Calculated properties

hexagonal SrHgPb [P63/mmc]; r²SCAN; enthalpy of formation -0.54 eV atom⁻¹